First-principles data

missing O atom near the interface of amorphous Al2O3 with amorphous InGaZnO4 (5.1 Å into the amorphous Al2O3 from interface 1) was studied in HSE06 (remark: one site in one model; one charge is only metastable; a nearby site is lower; a lower state of another sort isn't counted; a lower structure may be missing; this method missed its lab check), where its Fermi level above the amorphous InGaZnO4 VBM at which charge states +2 and +1 have equal formation energy equals 3.60 eV and its Fermi level above the amorphous InGaZnO4 VBM at which charge states +2 and 0 have equal formation energy equals 3.46 eV. Within HISS, interstitial H near the a-SiO2/a-InGaZnO4 interface (model 2) (0.4 Å into the amorphous SiO2 from interface 2, bonded to 1 O at charge +1, bonded to 1 Zn at charge -1) (remark: one site in one model; one charge is only metastable; the H stays a proton, with its electrons on the stack's own atoms; its depth differs with its charge; the same calculation in HSE06 missed its lab check) is found to have a Fermi level above the amorphous InGaZnO4 VBM at which charge states +1 and 0 have equal formation energy of 5.35 eV.